First-principles data

Q: What does r²SCAN ΔSCF give for a N–O defect pair (N(Ge)–O(i)) in diamond-cubic germanium (at the measured lattice, charge -1, atom: Ge with 1 O at 1.77 Å, 1 N at 1.90 Å and 2 Ge at 2.44 to 2.53 Å, 1.8 Å from the defect) (remark: such values missed their lab check; one k-point can split like atoms by about 0.3 eV)?
A: The initial-state component of the germanium 2p XPS chemical shift, referenced to the defect-free host is 0.04 eV and the ΔE_B(Ge 2p) due to final-state effects (vs. the pristine host) is 0.43 eV.